With ωB97M-V//ωB97X-D3(BJ), we obtain for the pre-reaction complex of the gas-phase protolysis Mo(NH$_{2}$)Cl$_{3}$ + NH$_{3}$ → Mo(NH$_{2}$)$_{2}$Cl$_{2}$ + HCl (triplet multiplicity) (remark: not checked against measurements) an enthalpy at 298 K relative to the separated reactants of -121.4 kJ/mol. With PBE0-D3(BJ)//ωB97X-D3(BJ), we obtain for the reactant complex (RC) for the ligand-exchange reaction ZnCl$_{2}$ + SiH$_{2}$I$_{2}$ → ZnClI + SiH$_{2}$ClI in the gas phase (singlet state) (remark: not checked against measurements) an enthalpy at 298 K relative to the separated reactants of -31.8 kJ/mol. With PW6B95-D3(BJ)//ωB97X-D3(BJ), we obtain for the reactant complex of the gas-phase abstraction GaF3 + GeH3 → GaF2 + GeH3F (doublet) (remark: not checked against measurements) an enthalpy at 298 K relative to the separated reactants of -49.2 kJ/mol. Calculations on the reactant complex of the gas-phase protolysis ScBr3 + CH3CH2OH → Sc(CH3CH2O)Br2 + HBr (singlet) with r²SCAN-D4//ωB97X-D3(BJ) (remark: not checked against measurements) yield an enthalpy at 298 K relative to the separated reactants of -144.7 kJ/mol. With ωB97M-V//ωB97X-D3(BJ), we obtain for the reactant complex (RC) for the ligand-exchange reaction TaF$_{5}$ + In(CH$_{3}$)$_{3}$ → Ta(CH$_{3}$)F$_{4}$ + In(CH$_{3}$)$_{2}$F in the gas phase (singlet state) (remark: not checked against measurements) an enthalpy at 298 K relative to the separated reactants of -13.7 kJ/mol. Calculations on the reactant complex (RC) for the insertion reaction BBr$_{3}$ + GeH$_{2}$ → BBr$_{2}$GeH$_{2}$Br in the gas phase (singlet state) with PBE0-D3(BJ)//ωB97X-D3(BJ) (remark: not checked against measurements) yield an enthalpy at 298 K relative to the separated reactants of -109.7 kJ/mol. Calculations on the reactant complex of the gas-phase ligand exchange ScCp2Cl + SiH3N(CH3)2 → Sc(N(CH3)2)Cp2 + SiH3Cl (singlet state) with PBE0-D3(BJ)//ωB97X-D3(BJ) (remark: not checked against measurements) yield an enthalpy at 298 K relative to the separated reactants of -54.7 kJ/mol. Calculations on an intermediate in the gas-phase ligand-exchange reaction Ta(CH$_{3}$O)$_{5}$ + SiH$_{2}$Cl$_{2}$ → Ta(CH$_{3}$O)$_{4}$Cl + SiH$_{2}$ClOCH$_{3}$ (S = 0, new bonds formed and old bonds not yet broken) with PBE0-D3(BJ)//ωB97X-D3(BJ) (remark: not checked against measurements) yield an enthalpy at 298 K relative to the separated reactants of -40.8 kJ/mol.